Simulation summary

amorphous InGaZnO4 with 6.9 OH per nm², gain peak (mostly the antisymmetric deformation of CH3 bonded to Al) in the infrared difference spectrum (after less before, reacting groups only, field normal to the surface, 20 cm-1 line width) of the step O-H* + AlMe3 → O-AlMe2* + CH4, 1.2 nm² cell by r²SCAN+rVV10 (remark: such values missed their lab check in r2SCAN+rVV10; one small patch, and a learned potential made the glass; the product may have lower forms) → harmonic wavenumber 1450 cm-1
CaF₂ (Fm-3m), sodium at the calcium position neighboring an interstitial hydrogen atom, charge 0, C2v symmetry, local vibrational mode: the highest of 4, an asymmetric F-H-F stretch by r²SCAN → harmonic wavenumber 1595 cm-1, harmonic wavenumber (D in place of the defect's H) 1151 cm-1
amorphous SiO2 with 4.1 OH per nm², band of the scissor of CH2 bonded to C and O (mixed with the antisymmetric deformation of CH3 bonded to C; one mode per cell) at the reacting site after the step O-H* + SiMe3(OEt) → O-SiMe2(OEt)* + CH4, 1.5 nm² cell by r²SCAN+rVV10 (remark: such values missed their lab check in r2SCAN+rVV10; one small patch, and a learned potential made the glass; the product may have lower forms) → harmonic wavenumber 1502 cm-1, harmonic wavenumber with D in place of H 1108 cm-1
adsorbate-free Ir(111), band of the umbrella of CH3 bonded to Pt (the higher in wavenumber of 2 such; one mode per cell) at the reacting site after the step Pt(MeCp)Me3 → C9H15Pt* + H* (Pt(MeCp)Me3 dissociates at a C-H bond of the ring's methyl), lateral cell size 1.0 nm² by rev-vdW-DF2 (remark: such values missed their lab check in r2SCAN+rVV10; the product may have lower forms) → harmonic wavenumber 1239 cm-1
hydroxylated (0001) surface of α-Al₂O₃ at a bridging OH coverage of 15.3 nm⁻², band of the antisymmetric C-H stretch of CH3 bonded to Si (6 modes per cell) at the reacting site before the step O-SiMe3* + ZnEt2 → O-ZnEt* + SiMe3Et (earlier: SiMe3(NMe2) binds at O-H and loses NMe2 as HNMe2), lateral cell size 1.4 nm² by r²SCAN+rVV10 (remark: such values missed their lab check in r2SCAN+rVV10) → harmonic wavenumber (intensity-weighted mean) 3082 cm-1, anharmonic wavenumber (Morse estimate) 2953 cm-1, harmonic wavenumber with D in place of H 2279 cm-1
clean (110)-oriented AlAs, band of the skeletal bend at C bonded to As and three C (mixed with the C-As stretch of AsH bonded to Al and C; bend of AsH bonded to Al and C; the higher in wavenumber of 2 such; one mode per cell) at the reacting site after the step AsH2C(CH3)3(g) → AsHC(CH3)3* + H* (at two bonded surface atoms (bare Al and bare As)), lateral cell size 1.4 nm² by rev-vdW-DF2 (remark: the product may have lower forms) → harmonic wavenumber 507 cm-1
hydroxylated m-HfO₂(-111) surface (OH coverage: 2.3 nm⁻² terminal, 2.3 nm⁻² bridging), band of the Hf-O stretch of O bonded to Hf and Mo (mixed with the skeletal bend at Mo bonded to four F and three O; symmetric Mo-F stretch of F bonded to Hf and Mo; one mode per cell) at the reacting site after the step O-MoF5* + H2O → O-MoF4(OH)* + HF (earlier: MoF6 binds at O-H and loses F as HF), lateral cell size 1.3 nm² by r²SCAN+rVV10 (remark: such values missed their lab check in r2SCAN+rVV10; other bonds also changed, which the equation doesn't show; the product may have lower forms; less sure, as it couples to atoms that were held) → harmonic wavenumber 398 cm-1
4H-SiC, carbon on the silicon site neighboring vanadium at the silicon position, 4H polytype, charge 0, C1 symmetry, local vibrational mode: the 4th highest of 6, mostly of atoms other than the defect's C, in a phonon gap by r²SCAN (remark: its lab check passed, but had no case like this) → harmonic wavenumber 689 cm-1, harmonic wavenumber (¹³C in place of ¹²C at the defect's C) 687 cm-1
adsorbate-free Mo(110), band of the symmetric Mo-C stretch of CH3 bonded to three Mo (one mode per cell) at the reacting site after the step OMe* → O* + CH3* (earlier: OMe is adsorbed alone), lateral cell size 1.1 nm² by r²SCAN+rVV10 (remark: such values missed their lab check in r2SCAN+rVV10; the product may have lower forms) → harmonic wavenumber 417 cm-1
CuAu-I ordered InGaAs2 (P-4m2), Si on In's site next to a vacancy of Ga, In and Ga in alternate (001) planes (the real alloy is mostly random), charge -2, C1 symmetry, local vibrational mode: the highest of 3 by r²SCAN → harmonic wavenumber 376 cm-1, harmonic wavenumber (64-site cell, one k-point) 384 cm-1, harmonic wavenumber (³⁰Si in place of ²⁸Si at the defect's Si) 365 cm-1
cassiterite (SnO₂), zinc at the tin position neighboring an interstitial hydrogen atom, charge -1, C1 symmetry, local vibrational mode: the 2nd highest of 2, a bend or wag of H across its bond to O by PBEsol at r²SCAN's lattice → harmonic wavenumber 1087 cm-1
InP, phosphorus vacancy neighboring an interstitial hydrogen atom, charge +2, C3v symmetry, local vibrational mode: the 2nd highest of 2, a bend or wag of H across its bond to In, 2-fold degenerate by PBEsol at r²SCAN's lattice → harmonic wavenumber (64-site cell, one k-point) 418 cm-1